{"formula": "tetragonal TaCo2Al5", "sg": "I4/mmm, no. 139", "xc": "PBEsol", "K0 [GPa]": 157}
{"formula": "orthorhombic C6H2Cl2N2O", "sg": "P2_12_12_1, no. 19", "xc": "rVV10", "K0 [GPa]": 14}
{"formula": "Ti5Ga", "sg": "Cmmm", "xc": "MACE-MPA-0 (machine-learned potential)", "K0 [GPa]": 113}
{"formula": "Sc4RuIr", "sg": "I422", "case": "at 4 GPa", "xc": "PET-OMat-S (machine-learned potential)", "K0 [GPa]": 112}
{"formula": "rhombohedral TmInTe2", "sg": "R-3m, no. 166", "xc": "MACE-MPA-0 (machine-learned potential)", "K0 [GPa]": 27}
{"formula": "orthorhombic TiPdSi", "sg": "Pnma, no. 62", "xc": "HSE06", "K0 [GPa]": 183}
{"formula": "monoclinic Fe2Rh3Pt2", "sg": "C2/m, no. 12", "xc": "PET-OMat-S (machine-learned potential)", "remark": "not the ground state", "K0 [GPa]": 117}
{"formula": "ScMn2Zn4", "sg": "I4/mmm", "xc": "r2SCAN", "remark": "not the ground state", "K0 [GPa]": 90}
{"formula": "orthorhombic WRh", "sg": "Pmma, no. 51", "xc": "r2SCAN", "K0 [GPa]": 316}
{"formula": "tetragonal Fe4CoAl5", "sg": "P4/mmm, no. 123", "xc": "MACE-MPA-0 (machine-learned potential)", "K0 [GPa]": 155}
{"formula": "trigonal Mn3Co4Pt3", "sg": "P3m1, no. 156", "xc": "MACE-MPA-0 (machine-learned potential)", "K0 [GPa]": 160}
{"formula": "tetragonal YRhC", "sg": "P4_2/mmc, no. 131", "case": "on the lattice of YCoC", "xc": "r2SCAN", "K0 [GPa]": 201}
{"formula": "orthorhombic TaCoNiAl5", "sg": "Pmm2, no. 25", "xc": "HSE06", "K0 [GPa]": 147}
{"formula": "tetragonal CO2", "sg": "P4_2/mnm, no. 136", "xc": "optB88-vdW", "K0 [GPa]": 11, "measured": "CO2 (I, Pa-3): bulk modulus 6 GPa (high-pressure phase, zero-pressure value)"}
{"formula": "trigonal Na2LiMnH6", "sg": "P-3m1, no. 164", "xc": "PET-OMat-S (machine-learned potential)", "K0 [GPa]": 21}
{"formula": "Sn4N5", "sg": "C2/m", "xc": "MACE-MPA-0 (machine-learned potential)", "K0 [GPa]": 125}
{"formula": "hexagonal Mg3Y3CuSi2", "sg": "P-62m, no. 189", "xc": "PBEsol", "K0 [GPa]": 75}
{"formula": "Ca2CoAu3", "sg": "C2/m", "xc": "PET-OMat-S (machine-learned potential)", "K0 [GPa]": 73}
{"formula": "orthorhombic CoNi2", "sg": "Cmcm, no. 63", "xc": "EAM (force field)", "K0 [GPa]": 180}
{"formula": "rhombohedral ordered Zn0.5Hg0.5S0.25Se0.75", "sg": "R3m, no. 160", "xc": "Stillinger-Weber (force field)", "K0 [GPa]": 65}
{"formula": "orthorhombic CoPtAgCu", "sg": "Pmm2, no. 25", "case": "on the lattice of CoNiAgCu", "xc": "r2SCAN", "K0 [GPa]": 280}
{"formula": "monoclinic Ni3Sb4", "sg": "C2/m, no. 12", "xc": "MACE-MPA-0 (machine-learned potential)", "K0 [GPa]": 92}
{"formula": "monoclinic Sr2MgNbO6", "sg": "C2/m, no. 12", "xc": "MACE-MPA-0 (machine-learned potential)", "K0 [GPa]": 120}
{"formula": "orthorhombic Ti2N2O", "sg": "Cmc2_1, no. 36", "xc": "SevenNet-l3i5+D3(BJ) (machine-learned potential)", "K0 [GPa]": 67}